{"compound": "Ba2AuO4", "space_group": "I4/mmm", "system": "(001) surface, 12.9 Å film", "method": "optPBE-vdW", "remark": "doubtful: it includes the strain energy of another functional's geometry", "surface energy [J/m2]": 0.62}
{"compound": "(010)-oriented ZnTiO₃ surface", "space_group": "Cmc2₁", "system": "d_slab = 13.7 Å", "method": "r²SCAN", "electron affinity [eV]": 3.73}
{"compound": "(110)-oriented TiTaW₂ surface", "space_group": "F4̄3m", "system": "d_slab = 9.0 Å", "method": "r²SCAN", "mean distance to the nearest neighbour [Å]": 2.673, "distance between the film's outermost nuclei [Å]": 6.841, "shortest distance between two atoms [Å]": 2.629}
{"compound": "Nb₃SiN", "space_group": "Cmcm", "system": "Bᵢ×, 30 atoms per supercell, pure elements as reference", "method": "HSE06", "remark": "doubtful: it includes the strain energy of another functional's geometry", "formation energy [eV]": 1.98}
{"compound": "Cu₂InMnSe₄", "space_group": "I4̄2m", "system": "Ni_{Mn}, 1 out of 4", "method": "r²SCAN+rVV10", "remark": "doubtful: it includes the strain energy of another functional's geometry", "substitution energy [eV]": 1.49}
{"compound": "GeSe2", "space_group": "C2/m", "system": "Bi substituting for Se, 1 in 24", "method": "r²SCAN+D3(BJ)", "lattice constant a [Å]": 11.30, "lattice constant b [Å]": 6.137, "lattice constant c [Å]": 5.703, "mean distance from the doped site to its 2 nearest neighbours [Å]": 2.779, "change in volume per atom [%]": -0.619}
{"compound": "(110)-oriented AcBr₂I surface", "space_group": "Cmcm", "system": "d_slab = 8.9 Å", "method": "r²SCAN", "electron affinity [eV]": 2.63}
{"compound": "Cu₂SiTe₄", "space_group": "P4̄2m", "system": "Pd_{Cu}, 1 out of 8", "method": "HSE06", "density of states within about 0.4 eV of the Fermi level [states/eV per atom]": 0.496}
{"compound": "Sc₃ZnGa₂", "space_group": "P4/mmm", "method": "HSE06", "density of states within about 0.4 eV of the Fermi level [states/eV per atom]": 0.401}
{"compound": "MgCu2I4", "space_group": "I-42m", "method": "PBEsol", "volume [Å³/atom]": 31.1}
{"compound": "In₅AlAs₂Sb₄", "space_group": "Pm", "system": "Hf_{In} (site 1 of 5), 1 out of 10", "method": "PBEsol", "remark": "doubtful", "substitution energy [eV]": 0.97}
{"compound": "ZnMoN2", "space_group": "P63mc", "system": "neutral Zn-on-Mo antisite, 32-atom cell", "method": "PBEsol", "density of states within about 0.4 eV of the Fermi level [states/eV per atom]": 0.220}
{"compound": "SrVSi2O7", "space_group": "Cmcm", "system": "S substituting for O (site 4 of 4), 1 in 28", "method": "WC", "net spin moment of the cell [μB]": 4, "largest spin moment on one atom [μB]": 1.009}
{"compound": "W₄Ni₉", "space_group": "R3̄m", "method": "r²SCAN", "density of states within about 0.4 eV of the Fermi level [states/eV per atom]": 1.101}
{"compound": "MgZrZn₂", "space_group": "Fm3̄m", "method": "LDA", "density of states within about 0.2 eV of the Fermi level [states/eV per atom]": 0.327, "mean Fermi velocity [10⁵ m/s]": 5.355}
{"compound": "Ba2CdH6", "space_group": "I4/mmm", "system": "In substituting for Cd, 1 in 5", "method": "LDA", "remark": "doubtful: it includes the strain energy of another functional's geometry", "substitution energy [eV]": 0.96}